Simulation summary

- Ge4S3Se5 [C2], (100) surface, 5.1 Å film: HSE06@PBE electron affinity 4.35 eV
- SnGe3(11-20) slab [P3m1], H-terminated 6.3 Å slab: GGA-PBE nucleus-to-nucleus film thickness excluding hydrogen atoms 4.314 Å, smallest separation between two non-hydrogen atoms 2.483 Å
- GeSb2STe3 [R3m], substitutional arsenic on the antimony site (As_Sb) (next to 6 Te), 1/8 substitution: rev-vdW-DF2 lattice parameter along the a axis 4.171 Å, c lattice constant 39.73 Å, average bond length at the dopant site (6 nearest neighbors) 3.038 Å, atomic volume change ΔΩ/Ω0 -1.206 %
- Bi2FeRuO6 [R3]: GGA-PBE (remark: doubtful: the cell and its end members may not have kept one structure) enthalpy of mixing ΔH_mix from the R3c end members BiRuO3 and BiFeO3 -15.96 meV/atom
- GeSi3O8 [Cmmm], neutral Si vacancy (site 1 of 2), 24-atom cell: r²SCAN mean radial displacement of the defect's first coordination shell (positive outward) 0.123 Å, largest atomic shift in the host crystal 0.166 Å
- FeNiB2(100) slab [Pmn2_1], 9.2 Å slab: DFT-LDA (remark: doubtful) E_vac − EF 5.42 eV
- InGa2Al2As5(11-20) slab [R3m], 4.1 Å slab: r²SCAN IP 5.62 eV
- WReSe4 [Cm], sheet, 2-layer-thick film: PBE+D3(BJ) cleavage energy Ecl 0.61 J/m²
- Sb2STe2(010) slab [C2/m], 8.3 Å slab: GGA-PBE surface energy 0.14 J/m²
- Mo4SSe7 [P3m1], neutral molybdenum vacancy (V_Mo) (site 2 of 4), 36-atom supercell, referenced to the pure elements: DFT-LDA (remark: doubtful: it includes the strain energy of another functional's geometry) formation energy 5.49 eV
- W3MoS8 [Cm]: MACE-MPA-0+D3(BJ) (machine-learned potential) volume per atom 17.7 Å^3/atom
- Pt2SiGe [Pmc21], (010) surface, 18.3 Å film: rev-vdW-DF2 E_vac − EF 4.66 eV
- Mg2H2O3 [P-3m1], sheet, 1 monolayer: PBE+D3(BJ) IP 3.79 eV
- LiMn2InTe4 [I-42m], neutral antisite indium on the manganese sublattice (In_Mn), 32-atom supercell, referenced to the pure elements: optB88-vdW (remark: doubtful: it includes the strain energy of another functional's geometry) formation energy -0.04 eV
- AgCu2AuSn2 [I4mm], (100) surface, 4.2 Å film: GGA-PBE E_vac − EF 4.23 eV
- beta-Y2Si2O7 [C2/m], (110) surface, 5.4 Å film: MACE-MPA-0+D3(BJ) (machine-learned potential) surface energy 1.34 J/m²
- Ga4AlP5 [I-4m2]: PBE+D3(BJ) (remark: doubtful: it includes the strain energy of another functional's geometry) formation enthalpy -0.47 eV atom⁻¹
- hcp Li(0001) slab, 12.7 Å slab: GGA-PBEsol electronic density of states near the Fermi level (within about 0.2 eV) 0.521 states/eV per atom
- Hf3Zr3N4O6 [Cm]: DFT-LDA (remark: doubtful: it includes the strain energy of another functional's geometry) formation enthalpy -3.23 eV atom⁻¹
- TaW2Mo [C2/c]: WC (remark: doubtful: it includes the strain energy of another functional's geometry) formation enthalpy -0.08 eV atom⁻¹
- trigonal Se [P3221], Cl substituting for Se, 1 in 27: PET-OMat-S+D3(BJ) (machine-learned potential) substitutional energy -0.23 eV
- MoRuCoPtSi8 [P2/m]: DFT-LDA mean nearest-neighbour (NN) distance of ruthenium for a coordination number of 8 2.412 Å, mean nearest-neighbour (NN) distance of molybdenum for a coordination number of 8 2.513 Å
- hcp Pd(10-10) slab, 9.4 Å slab: GGA-PBE (remark: doubtful: the cells may differ in a second way, such as a distortion that only some of them made, so their differences needn't come from the stated change) E_vac − EF 5.13 eV [experimental value: Pd (Fm-3m): work function 5 eV (polycrystal, outgassed and annealed at high temperature in high vacuum)]
- WMo2S6 [Cm], sheet, 2-layer-thick film: PBE+D3(BJ) (remark: doubtful) electron affinity 4.18 eV
- Hf2GeSi3N8 [Cm]: DFT-LDA (remark: doubtful: it includes the strain energy of another functional's geometry) enthalpy of mixing ΔH_mix from the Imm2 end members Ge3Si3N8 and Hf3Si3N8 68.38 meV/atom
- Fe(111) slab [Fm-3m], 5.9 Å slab: PW91 (remark: doubtful) electronic density of states near the Fermi level (within about 0.2 eV) 1.639 states/eV per atom
- TaVN2(11-20) slab [P-6m2], 8.6 Å slab: GGA-PBE electronic density of states near the Fermi level (within about 0.2 eV) 0.654 states/eV per atom
- Ga2TeSe [R3m], sheet, 3-layer-thick film: r2SCAN+D3(BJ) (remark: doubtful) electron affinity 3.72 eV
- LiCaN(010) slab [Pnma], 5.4 Å slab: TPSS calculated smallest direct gap 0.692 eV
- Cd2Al3CrS8 [R-3m]: GGA-PBE formation enthalpy -0.91 eV atom⁻¹
- HfTi2N3 [I4/mmm]: GGA-PBE electronic density of states near the Fermi level (within about 0.4 eV) 0.382 states/eV per atom
- Nb3VO8 [Immm]: LAK (remark: doubtful: it includes the strain energy of another functional's geometry) formation enthalpy -2.79 eV atom⁻¹